Computed values

Task: estimate the WC result for zinc at the aluminum position in D03-ordered triiron aluminide (1 out of 8).
Answer: total magnetization of the cell 46.1 Bohr magnetons and maximum local spin moment 2.306 Bohr magnetons

Q: What does LDA give for aluminum at the molybdenum position in TaMoS$_2$Se$_2$ (P3m1) (1 out of 4)?
A: The density of states within about 0.4 eV of the Fermi energy is 0.588 states/eV per atom.